Calculated properties

Compound & Symmetry & Case & Theory & Remark & Result \\
\hline
tetragonal Ti₂Nb₅Mo & I4/mmm & - & PET-OMat-S (machine-learned potential) & - & elastic stiffness c11 174.2 GPa; elastic stiffness c12 166.3 GPa; elastic stiffness c13 125.5 GPa; elastic stiffness c33 188.2 GPa; elastic stiffness c44 -10.94 GPa \\
4H-ZnS & P63mc & Sc substituting for Zn (site 2 of 2), 1 in 16 & r2SCAN & - & cell parameter a 3.834 Å; cell length c 12.55 Å; average distance from the dopant site to its 4 nearest neighbors 2.476 Å; ΔV/V (per-atom volumes) 2.029 % \\
ZrNiAuAl & P-3m1 & (10-10) surface, 3.7 Å film & HISS+SOC & doubtful: it includes the strain energy of another functional's geometry & surface energy γ 2.29 J m⁻² \\
Cd4HgSe2Te3 & R3m & (010) surface, 9.0 Å film & PBEsol & - & surface energy γ 0.24 J m⁻² \\
TiRu & - & thin film exposing the (110) face, about 9 Å thick, with Ta for the outermost Ti & r2SCAN+rVV10 & - & workfunction 4.85 eV \\
TaWN & P31m & (10-10) surface, 4.5 Å film & PBEsol & - & workfunction 3.97 eV \\
Pt3Se4Te2 & - & V substituting for Pt (next to 3 Se and 3 Te) in a sheet, 1 in 9 & HISS & doubtful & theoretical largest energy gap near the Fermi level 1.187 eV; theoretical electronic gap between occupied and empty levels 0.290 eV \\
trigonal Mg₇Pd₂Ag & P3m1 & - & r2SCAN+rVV10 & - & theoretical electronic band gap 0.00 eV \\
tetragonal Ru₃CoNiAl₅ & P4mm & (110)-oriented surface, 8.3 Å film & LDA & - & workfunction 5.00 eV \\
monoclinic Ba₂CaLaTe₄ & P2/m & - & BEEF-vdW & - & mean density of states in a window of roughly ±0.4 eV centred on EF 1.030 states/eV per atom \\
tetragonal SrRhGa & P4/nmm & - & PET-OMAD-S (machine-learned potential) & - & E_form -0.61 eV atom⁻¹ \\
tetragonal Mo₅B₂As & I4/mcm & - & r2SCAN+SOC & - & E_form -0.30 eV atom⁻¹ \\
tetragonal ordered Y₄Ge₂.₅Sn₀.₅ & I4̄ & - & PET-OMat-S (machine-learned potential) & - & elastic stiffness c44 30.76 GPa; Poisson's ratio νH in the Hill approximation 0.252 \\
ZrAgAl & P63/mmc & - & rev-vdW-DF2 & doubtful: it includes the strain energy of another functional's geometry & E_form -0.28 eV atom⁻¹ \\
tetragonal MnPt₇Si₂ & I4/mmm & (100)-oriented surface, 3.9 Å film & HSE06 & not the ground state & theoretical electronic band gap 0.00 eV \\
KGaH & C2/m & - & LDA & - & theoretical electronic band gap 0.00 eV \\